DFT results

Formula & Space group & System & Method & Remark & Result \\
\hline
amorphous Al$_{2}$O$_{3}$ slab bearing 7.2 OH per square nanometer of surface & - & band of the O-H stretch of OH bonded to two Al (the lower in wavenumber of 2 such; one mode per cell), 1.1 nm² cell & r2SCAN+rVV10 & not checked against measurements; one small patch, and a learned potential made the glass & out-of-plane IR intensity per cell 37 km/mol \\
diamond cubic silicon & - & substitutional indium neighboring substitutional indium (In$_{Si}$–In$_{Si}$), in its lowest form at each charge & hybrid DFT (HSE06) & - & change in charged-state formation energy at E$_{F}$ = VBM, q = -1, hydrostatic ΔV/V = -1.5% 208 meV; change in charged-state formation energy at E$_{F}$ = VBM, q = -1, hydrostatic ΔV/V = +1.5% -205 meV; change in defect formation energy at -2% biaxial strain in the (001) plane, most favorable orientation, charge state -1, Fermi level at the VBM 223 meV; change in defect formation energy at +2% biaxial strain in the (001) plane, most favorable orientation, charge state -1, Fermi level at the VBM -537 meV; E$_{form}$(ε = -1%) − E$_{form}$(ε = 0), uniaxial σ ∥ [110], q = -1, E$_{F}$ = E$_{V}$, lowest-energy orientation -32 meV; E$_{form}$(ε = +1%) − E$_{form}$(ε = 0), uniaxial σ ∥ [110], q = -1, E$_{F}$ = E$_{V}$, lowest-energy orientation -154 meV \\
Ag_i point defect near the interface of a-HfO$_{2}$ on a-InGaZn$_{4}$O$_{7}$ & - & 3.7 Å into the amorphous InGaZn4O7 from interface 2, bonded to 4 O at charge +5, bonded to 3 O + 3 Zn at charge +1 & TASK & one site in one model; includes a wider rearrangement of the stack; involves a charge at which the stack's own anions bond to each other; the defect moves or rebonds away from this site; its depth differs with its charge & effective correlation energy U for defect charge q = +3 -0.28 eV; effective correlation energy U for defect charge q = +2 0.23 eV \\
amorphous InGaZnO4 with 6.9 OH per nm² & - & band of the Ga-O stretch of O bonded to Ga and Si (mixed with the Si-O stretch of O bonded to Ga and Si; one mode per cell) at the reacting site after the step O-H* + SiH3(NiPr2) → O-SiH3* + HNiPr2, 1.2 nm² cell & rev-vdW-DF2 & such values missed their lab check in r2SCAN+rVV10; one small patch, and a learned potential made the glass; the product may have lower forms & vibrational frequency in the harmonic approximation 502 1/cm \\
α-cristobalite SiO$_{2}$(101) slab with 4.9 single Si–OH groups per square nanometer of surface & - & reaction O-W(NtBu)2(NMe2)* + H2O + H2O → O-W(NtBu)2(OH)* + HNMe2 + H2O (co-reactant's ligand exchange; following O-H* + W(NtBu)2(NMe2)2 → O-W(NtBu)2(NMe2)* + HNMe2; the grafted W is bonded to one O of the surface), 1.63 nm² cell & r2SCAN+rVV10 & - & zero-point energy correction to the activation barrier from the adsorbed state -0.03 eV; zero-point energy correction to the transition-state energy relative to the separated reactants 0.13 eV; zero-point correction to the co-adsorption energy of both molecules before reaction 0.16 eV; zero-point energy correction to the reaction energy (separated reactants to separated products) 0.06 eV \\
pristine anatase TiO$_{2}$(101) & - & surface Ti atom (bonded to 5 O, and to O of the adsorbate; 0.8 Å below the adsorbate-free surface's top heavy atom; one of 2 alike) beside intact adsorbed RuO4, coverage 0.86 per nm² & r2SCAN ΔSCF on r2SCAN+rVV10 geometries & its lab check passed, but had no case like this; less sure for a transition metal in a compound & Ti 2p3/2 core-level shift with respect to the substrate line -0.11 eV; initial-state term of ΔE$_{B}$(Ti 2p3/2) relative to the substrate line -0.32 eV; final-state relaxation term in BE(Ti 2p3/2) − BE(substrate Ti 2p3/2) 0.21 eV \\
a-ZrO$_{2}$ on a-Al$_{2}$O$_{3}$ & - & Zr atom (bonded to 6 O at 2.02 to 2.24 Å; 2.1 Å from the defect's centre; 0.8 Å into the amorphous ZrO2 from the interface) at an O vacancy (charge +2; 1.9 Å into the amorphous ZrO2 from the interface) in a stack & HSE06 ΔSCF & atoms' shifts narrowly missed their lab check; one small model of the interface; includes a wider rearrangement of the stack; atoms move off their sites; the defect has rebonded away from its first site & defect-induced shift in the Zr 3d binding energy of the same atom 0.63 eV \\
interfacial Ge in the Cu(111)/Ta-TaN(0001) coincidence interface (Ta-terminated TaN, WC structure type) & - & most stable interstitial site, one solute atom per 0.66 nm², matched at 4:3 surface cells, rotated by 30°, TaN strained by -0.6% and -0.6% & DFT (r2SCAN) & not checked against measurements; an idealized interface, with no sites tried inside the TaN & segregation energy relative to a substitutional site in bulk Cu (negative = favorable segregation) 0.42 eV \\
HfO$_{2}$/SiO$_{2}$ dielectric stack on the (001) surface of Si$_{0.75}$Ge$_{0.25}$ constrained in plane to the Si lattice constant & - & O atom (bonded to 2 Si at 1.61 to 1.62 Å with an angle of 142°; 4.8 Å from the defect's centre; 1.1 Å into the amorphous SiO2 from the Si0.75Ge0.25/SiO2 interface at the channel's upper face) at a Si vacancy with added 3 H (charge +1; 2.9 Å into the Si0.75Ge0.25 from the Si0.75Ge0.25/SiO2 interface at the channel's upper face) in a stack & PBEsol ΔSCF on HSE06 geometries & atoms' shifts narrowly missed their lab check; one small model of the interface; the alloy is an ordered stand-in & O 1s XPS chemical shift from the mean line inside the amorphous SiO$_{2}$ on the top face of the channel in the defect-free stack -0.48 eV; initial-state component of the O 1s BE shift with respect to the mean line in the undefected amorphous SiO$_{2}$ on the channel's upper face 0.01 eV; screening contribution to the O 1s CLS vs. the mean line in defect-free amorphous SiO$_{2}$ on the upper face of the channel -0.49 eV \\
zinc-blende SiGe & - & iron incorporated on the silicon sublattice (Fe$_{Si}$), an ordered alloy, charge -2, spin 2, about Td symmetry, nucleus: Ge with 4 Si at 2.40 Å, 8.21 Å from the atom with the most spin, mean of 24 alike & hybrid DFT (HSE06) & - & integrated spin magnetization in the atom's Voronoi volume -0.003 electrons; local s-channel spin population (PAW-sphere projection) -0.001 electrons; spin-up minus spin-down p occupation in the atom's PAW sphere 0.001 electrons \\
β-silicon nitride & P6$_{3}$/m & platinum interstitial (Pt$_{i}$), neutral, 1e20 defects/cm³, averaged over directions & r2SCAN + T-matrix and Boltzmann transport & this method missed its lab check; may not be converged in the phonon mesh; the change in the bonds probably reaches beyond the atoms calculated; this method makes the pure crystal's conductivity far too high & extra thermal resistivity at room temperature 4.8 m K/kW \\
Ga$_{2}$O$_{3}$ in the amorphous phase & - & O atom (neighbours Ga at 1.92 Å (which has 4 O), Ga at 2.00 Å (4 O), Ga at 2.01 Å (5 O), Ga at 2.34 Å (5 O); 2.07 Å from the defect) at an O vacancy (charge +2; the missing O was bonded to 3 Ga; nearest metals Ga at 1.7 Å, Ga at 2.1 Å, Ga at 2.8 Å, Ga at 3.1 Å and Ga at 3.6 Å) & DFT (r2SCAN) & such values missed their lab check; a learned potential made the glass; includes a lasting rearrangement of the glass & ¹⁷O C_Q -4.22 MHz; electric-field-gradient (EFG) asymmetry η 0.79 \\